Calculated properties

With r²SCAN, we obtain for a (110)-oriented HgInAlO4 surface (Imma, no. 74) (remark: with the H2O split) a H2O adsorption energy (ΔE_ads) at a cationic metal or metalloid center of -0.83 eV and a H2O adsorption energy minus NH3 adsorption energy on a metal/metalloid cation of 0.11 eV.

Calculations on the (100) surface of Fe7Si4O16 (P21/c) with r²SCAN+U yield a H2O adsorption energy (ΔE_ads) at a cationic metal or metalloid center of -1.38 eV, a CO adsorption energy (ΔE_ads) at a cationic metal or metalloid center of -0.56 eV and a CO adsorption energy minus H2O adsorption energy on a metal/metalloid cation of 0.82 eV.

Calculations on a (121)-oriented perovskite ScVO3 surface with r²SCAN+U (remark: with the H2O split) yield a H2O adsorption energy (ΔE_ads) at a cationic metal or metalloid center of -1.58 eV and a H2O adsorption energy minus NH3 adsorption energy on a metal/metalloid cation of -0.23 eV.

With r²SCAN, we obtain for a (010)-oriented monazite-type lanthanum arsenate surface a H2O adsorption energy (ΔE_ads) at a cationic metal or metalloid center of -0.86 eV, a NH3 adsorption energy (ΔE_ads) at a cationic metal or metalloid center of -0.85 eV and a H2O adsorption energy minus NH3 adsorption energy on a metal/metalloid cation of -0.01 eV.

With r²SCAN, we obtain for a (110)-oriented Ba2Sc2O5 surface (Ima2, no. 46) (on: cation) (remark: with the H2O split) a H2O adsorption energy (ΔE_ads) at a cationic metal or metalloid center of -2.54 eV.

Calculations on a (010)-oriented MnV2O5 surface (Cmcm, no. 63) with r²SCAN+U yield a H2O adsorption energy (ΔE_ads) at a cationic metal or metalloid center of -0.96 eV, a NH3 adsorption energy (ΔE_ads) at a cationic metal or metalloid center of -1.11 eV and a H2O adsorption energy minus NH3 adsorption energy on a metal/metalloid cation of 0.15 eV.

With r²SCAN, we obtain for a (100)-oriented BaO3 surface (Aea2, no. 41) a H2O adsorption energy (ΔE_ads) at a cationic metal or metalloid center of -0.73 eV, a NH3 adsorption energy (ΔE_ads) at a cationic metal or metalloid center of -0.55 eV and a H2O adsorption energy minus NH3 adsorption energy on a metal/metalloid cation of -0.18 eV.

With r²SCAN, we obtain for the (010) surface of Tl2Ca3O6 (Pbam) a H2O adsorption energy (ΔE_ads) at a cationic metal or metalloid center of -1.24 eV, a CO adsorption energy (ΔE_ads) at a cationic metal or metalloid center of -0.32 eV and a CO adsorption energy minus H2O adsorption energy on a metal/metalloid cation of 0.92 eV.

Calculations on the (010) surface of PbZrO4 (P2/c) (on: cation) with r²SCAN yield a H2O adsorption energy (ΔE_ads) at a cationic metal or metalloid center of -0.97 eV, a NH3 adsorption energy (ΔE_ads) at a cationic metal or metalloid center of -1.07 eV and a H2O adsorption energy minus NH3 adsorption energy on a metal/metalloid cation of 0.09 eV.

Calculations on a (100)-oriented MgVO3 surface (Pnma, no. 62) (on: cation) with r²SCAN+U (remark: with the H2O split) yield a H2O adsorption energy (ΔE_ads) at a cationic metal or metalloid center of -1.75 eV and a CO adsorption energy minus H2O adsorption energy on a metal/metalloid cation of 1.24 eV.

Calculations on the (01-12) surface of delafossite CuGaO2 (R-3m) with r²SCAN yield a H2O adsorption energy (ΔE_ads) at a cationic metal or metalloid center of -0.69 eV, a CO adsorption energy (ΔE_ads) at a cationic metal or metalloid center of -0.31 eV and a CO adsorption energy minus H2O adsorption energy on a metal/metalloid cation of 0.37 eV.

Calculations on a (001)-oriented Ruddlesden-Popper strontium orthotitanate surface with r²SCAN (remark: with the H2O split) yield a H2O adsorption energy (ΔE_ads) at a cationic metal or metalloid center of -1.46 eV and a CO adsorption energy minus H2O adsorption energy on a metal/metalloid cation of 1.16 eV.

Calculations on the (001) surface of orthorhombic CaTiO3 (Pnma) with r²SCAN (remark: with the H2O split) yield a H2O adsorption energy (ΔE_ads) at a cationic metal or metalloid center of -1.28 eV and a CO adsorption energy minus H2O adsorption energy on a metal/metalloid cation of 0.95 eV.

With r²SCAN+U, we obtain for a (112)-oriented orthorhombic perovskite yttrium cobaltite surface (on: cation) (remark: with the H2O split) a H2O adsorption energy (ΔE_ads) at a cationic metal or metalloid center of -2.09 eV.

With r²SCAN, we obtain for a (0001)-oriented Sc6IrO12 surface (R-3, no. 148) a H2O adsorption energy (ΔE_ads) at a cationic metal or metalloid center of -0.83 eV, a NH3 adsorption energy (ΔE_ads) at a cationic metal or metalloid center of -0.85 eV and a H2O adsorption energy minus NH3 adsorption energy on a metal/metalloid cation of 0.02 eV.

Calculations on the (10-3) surface of Fe9O10 (P-1) with r²SCAN+U yield a H2O adsorption energy (ΔE_ads) at a cationic metal or metalloid center of -0.69 eV, a NH3 adsorption energy (ΔE_ads) at a cationic metal or metalloid center of -0.78 eV and a H2O adsorption energy minus NH3 adsorption energy on a metal/metalloid cation of 0.09 eV.